crystal  symmetry  system  theory  remark  result
B₂Ba₂CaSe₆  C2/m, #12  -  PBEsol  -  G_VRH 13.28 GPa; aggregate Young's modulus Y (VRH) 35.51 GPa; highest Gamma-point phonon wavenumber of the calculated cell 736.1 cm-1; Poisson's ratio (Voigt–Reuss–Hill average) 0.337; speed of sound (longitudinal, polycrystalline) 3.422 km/s; transverse elastic wave velocity in the polycrystal 1.698 km/s
ordered Sn₀.₇Si₀.₃  R3m, #160  -  PET-OMAD-S (machine-learned potential)  -  G_VRH 19.93 GPa; aggregate Young's modulus Y (VRH) 52.62 GPa; elastic tensor component C11 79.37 GPa; elastic tensor component C12 34.49 GPa; elastic tensor component C13 30.76 GPa; elastic tensor component C33 88.66 GPa
L12 Co₃Ti  -  -3.6% biaxial strain in the (111) plane  PBEsol  doubtful: the cells may be in different spin or electronic states, so their differences needn't come from the stated change; without LO-TO splitting  highest phonon wavenumber at q = 0 (without LO–TO splitting) 331 cm-1
tetragonal perovskite O₃SnTi  -  -  PBEsol  -  volume per atom 13.0 A^3/atom